When the formation of 2 OH* from H2O* and O* on the Al/Rh-terminated (110) facet of RhAl is calculated with harmonic transition-state theory on r²SCAN+rVV10//rev-vdW-DF2 (remark: the same calculation in rev-vdW-DF2 missed its lab check on barriers), the log10 of the forward reaction rate per site in s⁻¹ at unit coverages and 200 °C is 9.3, the log10 of the forward reaction rate per site in s⁻¹ at unit coverages and 300 °C is 9.7, the log10 of the forward reaction rate per site in s⁻¹ at unit coverages and 400 °C is 10.0 and the log10 of the reverse rate constant in s⁻¹ at 300 °C, per site at unit coverages is 7.3.

When the process e⁻ + Fe(C4H6)(CO)2 → Fe(C4H6)(CO)⁻ + CO (DEA, gas phase) (ligand: butadiene) is calculated with B2GP-PLYP-D3(BJ)//ωB97X-D3(BJ) (remark: not checked against measurements; a ground state's spin is unsure; spin-contaminated), the thermochemical threshold at 0 K is 0.99 eV.

When the ligand transfer F* + Al(CH3)3 → CH3* + AlF(CH3)2, which hands CH3 to a top Hf atom (originally bonded to 6 F) on HfF4(100) (1.52 nm² cell) is calculated with HSE06-D3(BJ)//r²SCAN+rVV10 (remark: not checked against measurements), the E_ads before reaction (negative = bound) is -1.41 eV, the energy change of reaction, separated reactants to products after desorption is 0.15 eV, the reaction energy from the separated reactants to the adsorbed products, before desorption is -1.66 eV and the energy of the desorbed gaseous product relative to its adsorbed state is 1.81 eV.

When a shorted capacitor of tetragonal (P4mm) BaTiO3 (001) between Pt(001) electrodes (17 cation planes thick, ending in TiO2, at -2% biaxial strain, fcc Pt strained to fit the film, abrupt single-domain model) is calculated with TASK on r²SCAN+rVV10 geometries (remark: the same calculation in HSE06 missed its lab check; sensitive to the k-mesh; carriers spilled into the film in r2SCAN+rVV10, so barriers and fields reflect a pinned band edge, not the interface), the EC − EF at the interface that the polarisation points away from is 0.68 eV, the electron Schottky barrier height with polarization pointing toward the interface is -0.25 eV, the hole barrier Φh at the interface with negative bound polarization charge is 2.00 eV and the p-type Schottky barrier with polarisation pointing towards the interface is 2.92 eV.

When the reaction Zn-O + H2O → Zn-OH + H-O of one molecule with one Zn-O bond in Zn2SiO4 glass (at one 1.9 Å bond picked as typical, with the attacked Zn bonded to 4 O, and the leaving O to 1 Si and 2 Zn at angles of 113° and 119° to the bond) is calculated with transition-state theory on r²SCAN+rVV10 (remark: not checked against measurements; a learned potential made the glass; other bonds change too; may be several orders of magnitude too high; the search is unsure in glasses with a metal; rough, as the saddle's unstable mode wasn't resolved; the attacked bond doesn't fully break; includes a lasting rearrangement of the glass; a higher saddle may lie on the way; no tunnelling or back reaction), the common logarithm of the rate per bond in s⁻¹ at sorption equilibrium with 1 bar of gas at 25 °C is -15.4.

We ran CCSD(T)//ωB97X-D3(BJ) on the reaction SnS2(g) + e⁻ → SnS⁺(g) + S⁻(g) + e⁻ (remark: not checked against measurements) and found that its thermochemical threshold at 0 K is 9.50 eV.

When the dissociation of adsorbed cyclo[C(CH2CH3)(SiI3)CHCHCHCH] into adsorbed EtCp and SiI3 on the Si-terminated (111) surface of CoSi2 is calculated with r²SCAN+rVV10//rev-vdW-DF2 (remark: not checked against measurements), the reaction energy E_rxn, non-interacting separate adsorbates is -1.79 eV.

When a substrate-free ZrO2 film 6 cation layers thick, cut parallel to the (100) plane of the antipolar Pbca crystal (indexed on a 10.1 × 5.3 × 5.1 Å cell, with 1 HF taken up on each face per 27 Å² cell) is calculated with HSE06 on r²SCAN+rVV10 geometries (remark: not checked against measurements; sensitive to the arrangement of H), the magnitude of the vacuum-level offset between the two faces is 0.02 eV and the ionization energy shift with respect to the bare film (referenced to the bulk band edge, average of both faces) is 0.61 eV.

We ran DFT (LDA) on an anatase cell of 8 TiO2 units with 5 of its titanium atoms replaced by zirconium (one quasi-random cell, stress-free, space group P2, the ideal anatase cell's axes a ≤ b) (remark: the same calculation in r2SCAN+rVV10 missed its lab check) and found that its soft-mode wavenumber along a is 253 cm-1, its soft-mode wavenumber along b is 253 cm-1, its soft-mode frequency along the c axis is 319 cm-1, its ratio of the soft-mode dielectric strength to the ionic permittivity along a is 0.21, its soft-mode fraction of the ionic dielectric constant along b is 0.21 and its Δε_soft/ε_ion along c is 0.39.

We ran r²SCAN-D4//ωB97X-D3(BJ) on the gas-phase dissociative electron attachment e⁻ + iPrOH → CH3CH(CH2)OH⁻ + H (parent molecule: isopropanol) (remark: not checked against measurements) and found that its thermochemical threshold at 0 K is 3.65 eV.

We ran PBE0-D3(BJ)//ωB97X-D3(BJ) on the CI2 + O⁻ channel of DEA to gaseous COI2 (remark: not checked against measurements) and found that its thermochemical threshold at 0 K is 6.03 eV.

We ran LAK + Landauer transport on the (110)/(110) interface of body-centered cubic tungsten and CsCl-type NiAl (listed from the bottom up, matched at 6:4 surface cells, strained by up to 2.2%, each crystal's close-packed rows turned from the last one's by 16°) (remark: the same calculation in r2SCAN missed its lab check on sharp joins of pure metals; an idealized interface) and found that its specific resistance is 2.80 fΩ m², its average reflection probability R for electrons incident from the lower W side is 63.9 %, its ⟨R⟩ from the top NiAl side is 76.2 % and its Landauer conductance per unit area is 0.2504 ×10¹⁵ S/m².

When W(CH3C(CH2)(CH3)N)* → W* + CH3C(CH2)(CH3)N* on W(110) is calculated with rev-vdW-DF2 (remark: this method puts whole depositions too far uphill), the reaction energy E_rxn, non-interacting separate adsorbates is -0.29 eV.

We ran a collision-limit estimate on PBE0-D3(BJ) on the gas-phase reaction [TaI5]2 → 2 TaI5 (remark: not checked against measurements) and found that its upper-bound log10 k(p→∞) at 200 °C, with k in s⁻¹ is 11.7.

When a Re dopant on a Si site (ReSi) in alpha-quartz SiO2 (net spin 2 μB at charge +1 and 1 μB at charge 0) is calculated with hybrid DFT (HSE06) (remark: such values missed their lab check), the full width at half maximum of the emission band at 0 K for electron capture at charge +1 is 0.58 eV and the emission linewidth at 0 K for hole capture by the 0 charge state is 0.59 eV.

We ran a mean-field microkinetic model on rev-vdW-DF2 (worse than guessing on published processes) on thermal ALD of ruthenium on (0001)-oriented ruthenium by sequential exposure to Ru(dmpd)2 and HCOOH (doses: 10 Pa for 2 s then 100 Pa for 10 s, with 5 s purges, dmpd: 2,4-dimethylpentadienyl) (remark: this model missed its lab check; the model has no sink for the precursor's carbon, so any that stays limits growth; self-limited growth, with solid C favoured) and found that its net areal density of Ru atoms added per cycle at 300 °C is 0.33 atoms/nm².

When K in Cmcm (r2SCAN structure, axes a < b < c) is calculated with LAK (remark: in the main functional it relaxed into a higher symmetry), the G/A (ballistic) across (111) is 0.327 ×10¹⁵ S/m².

When an AB-type thermal ALD process for TaSi2 (A = Ta((CH3)3CN)(N(CH3)2)3, B = SiH2I2) on TaSi2(10-12) with Si termination (doses: 10 Pa for 2 s then 100 Pa for 10 s, with 5 s purges) is calculated with a mean-field microkinetic model on optB88-vdW//rev-vdW-DF2 (worse than guessing on published processes) (remark: this model missed its lab check; growth from the precursor alone may be false; the model has no sink for the precursor's carbon, so any that stays limits growth; some by-products' volatility is assumed; saturation is unsure, as dense layers rebuild the surface; no growth of TaSi2, with solid Si3N4 favoured; that may be false, as this functional puts deposition too far uphill; not yet steady), the net areal density of Si atoms added per cycle at 200 °C is 0.00 atoms/nm² and the net areal density of Ta atoms added per cycle at 200 °C is 0.00 atoms/nm².

When the Al-O pair (Al_Si–O_i) in beta-Si3N4 (charge 0, spin 1/2, about C1 symmetry, nucleus: Si with 4 N at 1.73 to 1.74 Å, 3.29 Å from the atom with the most spin) is calculated with DD-PBE0 on HSE06 geometries, the Voronoi spin population of the atom is 0.006 electrons.

When MoOF3* → MoOF2* + F* on Mo(110) precovered with 10.7 O/nm² (1.12 nm² cell) is calculated with RPBE//rev-vdW-DF2 (remark: the layer has a lower arrangement that the search missed; the layer rearranges into a higher form than its reference, and a lower one may exist; the clean surface was searched harder than the layer), the difference in gas-referenced transition-state energy between the covered and clean surfaces (covered − clean) is 2.35 eV.

We ran r²SCAN-D4/SMD//B3LYP-D4 on splitting of SiF3–CH3 (a cluster mimicking low-k organosilica) at the Si–C bond by OH⁻ under aqueous conditions (6 further explicit waters, etchant at 1 mol/L, an alternative to the lowest path found, associative path) (remark: this method missed its lab check) and found that its activation free energy at 25 °C (largest rise from the reactants or any earlier minimum) is 130.6 kJ mol⁻¹.

We ran DFT (r2SCAN) on wz-AlN:In,Lu with 8.33% In and 8.33% Lu as percentages of all cation sites (stress-free, one quasi-random Al40In4Lu4N48 cell) and found that its ε⊥(0) relative to c at fixed strain is 8.54 and its ε33^S (static) is 10.21.

When gaseous WOBr2⁻ (doublet, anion of: dibromooxotungsten) is calculated with B2GP-PLYP-D3(BJ)//ωB97X-D3(BJ), the electronic energy difference E(quartet) − E(doublet) is 0.57 eV.

We ran ωB97M-V//ωB97X-D3(BJ) on gaseous SnMe(OMe) (name: methoxo(methyl)tin) and found that its spin degeneracy of the electronic ground state is 1.